Compound	Case	Theory	Bader effective charge of hafnium in the ground state [e]	Bader charge on Hf in the core-hole state, including the charge of the hole [e]	Initial-state Hf 4f7/2 CLS range over like atoms (max − min) [eV]
clean m-HfO<sub>2</sub>(-111)	surface Hf atom (bonded to 6 O, and to N of the adsorbate; 0.8 Å below the adsorbate-free surface's top heavy atom; one of 2 alike) beside intact adsorbed HfCp(NMe2)3, surface coverage 0.76 nm⁻²	r²SCAN on r²SCAN+rVV10 geometries	2.63	2.75	0.23